Computed values

At the r2SCAN level, TbZn$_{12}$ (space group I4/mmm) shows a shear modulus of 61.5 GPa, a Young's modulus of 152 GPa, a Poisson ratio of 0.24, a density of 7.99 g/cm³, a hydrostatic bulk modulus of 95.2 GPa and a universal anisotropy index of 0.18.
According to r²SCAN+U, quadruple perovskite CaCu$_3$Fe$_4$O$_{12}$ (space group Im$\bar{3}$) has a shear modulus of 95.8 GPa, a Young's modulus of 248 GPa, a Poisson ratio of 0.29, a density of 5.42 g/cm³, a hydrostatic bulk modulus of 200 GPa and a universal anisotropy index of 0.01.
At the r2SCAN level, ordered PtGa$_{0.25}$Al$_{0.75}$ (space group R3) shows a shear modulus of 77.7 GPa, a Young's modulus of 207 GPa, a Poisson ratio of 0.33, a density of 13.2 g/cm³, a hydrostatic bulk modulus of 203 GPa and a universal anisotropy index of 0.01.
According to r²SCAN+U, LiLa2FeO6 (space group R-3) has a shear modulus of 65.4 GPa, a Young's modulus of 168 GPa, a Poisson ratio of 0.28, a density of 6.43 g/cm³, a hydrostatic bulk modulus of 127 GPa and a universal anisotropy index of 0.51.
According to r2SCAN, ScNb$_2$C$_3$ (space group Pnma) has a shear modulus of 201 GPa, a Young's modulus of 482 GPa, a Poisson ratio of 0.20, a density of 6.42 g/cm³, a hydrostatic bulk modulus of 266 GPa and a universal anisotropy index of 0.04.
According to r2SCAN, W2Mo6Cr (space group P-3m1) has a shear modulus of 129 GPa, a Young's modulus of 331 GPa, a Poisson ratio of 0.28, a density of 12 g/cm³, a hydrostatic bulk modulus of 255 GPa and a universal anisotropy index of 0.21.
At the r²SCAN+rVV10 level, La$_2$YScSb$_4$ (space group P2/m) shows a shear modulus of 35.6 GPa, a Young's modulus of 89.8 GPa, a Poisson ratio of 0.26, a density of 6.02 g/cm³, a hydrostatic bulk modulus of 62.2 GPa and a universal anisotropy index of 1.3.
According to r2SCAN, CoNi$_3$Al$_4$ (space group P4/mmm) has a shear modulus of 94.7 GPa, a Young's modulus of 241 GPa, a Poisson ratio of 0.27, a density of 6.10 g/cm³, a hydrostatic bulk modulus of 177 GPa and a universal anisotropy index of 1.2.
According to r2SCAN, MgFe2B6 (space group Immm) has a shear modulus of 131 GPa, a Young's modulus of 324 GPa, a Poisson ratio of 0.24, a density of 4.39 g/cm³, a hydrostatic bulk modulus of 200 GPa and a universal anisotropy index of 1.1.
At the r2SCAN level, PrFe$_4$Sb$_{12}$ (space group Im$\bar{3}$) shows a shear modulus of 60.4 GPa, a Young's modulus of 143 GPa, a Poisson ratio of 0.19, a density of 7.84 g/cm³, a hydrostatic bulk modulus of 76.1 GPa and a universal anisotropy index of 0.26.
At the r2SCAN level, Ag2SiO3 (space group P212121) shows a shear modulus of 19.4 GPa, a Young's modulus of 54.6 GPa, a Poisson ratio of 0.41, a density of 6.01 g/cm³, a hydrostatic bulk modulus of 97.1 GPa and a universal anisotropy index of 0.65. As measured, Ag2SiO3 (P212121) has a density of 6070 kg/m³ (orthorhombic).
According to r2SCAN, CaYMg2 (space group P4/mmm) has a shear modulus of 21.3 GPa, a Young's modulus of 53.0 GPa, a Poisson ratio of 0.24, a density of 2.51 g/cm³, a hydrostatic bulk modulus of 34.4 GPa and a universal anisotropy index of 2.4.
According to r2SCAN, Zr$_6$MnSn$_2$ (space group P$\bar{6}$2m) has a shear modulus of 49.5 GPa, a Young's modulus of 128 GPa, a Poisson ratio of 0.29, a density of 7.02 g/cm³, a hydrostatic bulk modulus of 98.7 GPa and a universal anisotropy index of 1.1.
At the r2SCAN level, La$_4$RhZn (space group F$\bar{4}$3m) shows a shear modulus of 16.0 GPa, a Young's modulus of 43.2 GPa, a Poisson ratio of 0.35, a density of 6.89 g/cm³, a hydrostatic bulk modulus of 46.9 GPa and a universal anisotropy index of 0.03.
According to r2SCAN, NiIr$_4$ZnGa$_2$ (space group P4/mmm) has a shear modulus of 108 GPa, a Young's modulus of 285 GPa, a Poisson ratio of 0.31, a density of 16 g/cm³, a hydrostatic bulk modulus of 253 GPa and a universal anisotropy index of 0.33.
According to r2SCAN, Y$_2$Pt$_8$P (space group Amm2) has a shear modulus of 62.0 GPa, a Young's modulus of 167 GPa, a Poisson ratio of 0.34, a density of 14.9 g/cm³, a hydrostatic bulk modulus of 177 GPa and a universal anisotropy index of 0.35.
According to r2SCAN, BaPdAuGe2 (space group P4/nmm) has a shear modulus of 32.1 GPa, a Young's modulus of 85.1 GPa, a Poisson ratio of 0.32, a density of 8.91 g/cm³, a hydrostatic bulk modulus of 80.9 GPa and a universal anisotropy index of 0.63.
According to r2SCAN, CrRhAl$_5$ (space group P4/mmm) has a shear modulus of 59.6 GPa, a Young's modulus of 152 GPa, a Poisson ratio of 0.27, a density of 4.38 g/cm³, a hydrostatic bulk modulus of 110 GPa and a universal anisotropy index of 0.91.
At the r²SCAN+rVV10 level, BaAsN (space group P$\bar{6}$m2) shows a shear modulus of 15.6 GPa, a Young's modulus of 41.4 GPa, a Poisson ratio of 0.33, a density of 4.82 g/cm³, a hydrostatic bulk modulus of 40.8 GPa and a universal anisotropy index of 2.8.
According to r²SCAN+rVV10, C$_{20}$H$_{24}$CuN$_{18}$O$_8$ (space group P$\bar{1}$) has a shear modulus of 6.7 GPa, a Young's modulus of 18.1 GPa, a Poisson ratio of 0.34, a density of 1.73 g/cm³, a hydrostatic bulk modulus of 18.5 GPa and a universal anisotropy index of 1.0.
According to r2SCAN, PtAu$_5$ (space group Cmmm) has a shear modulus of 25.6 GPa, a Young's modulus of 73.2 GPa, a Poisson ratio of 0.43, a density of 19.1 g/cm³, a hydrostatic bulk modulus of 170 GPa and a universal anisotropy index of 1.1.
At the r2SCAN level, Mg$_3$SbN (space group Pm$\bar{3}$m) shows a shear modulus of 68.4 GPa, a Young's modulus of 162 GPa, a Poisson ratio of 0.19, a density of 4.23 g/cm³, a hydrostatic bulk modulus of 86.2 GPa and a universal anisotropy index of 0.18.
According to r²SCAN+U, Ba$_3$FeRu$_2$O$_9$ (space group P6$_3$/mmc) has a shear modulus of 67.0 GPa, a Young's modulus of 172 GPa, a Poisson ratio of 0.28, a density of 6.70 g/cm³, a hydrostatic bulk modulus of 131 GPa and a universal anisotropy index of 0.13.
At the r2SCAN level, ZrPdP (space group Pnma) shows a shear modulus of 73.1 GPa, a Young's modulus of 193 GPa, a Poisson ratio of 0.32, a density of 7.95 g/cm³, a hydrostatic bulk modulus of 175 GPa and a universal anisotropy index of 0.21.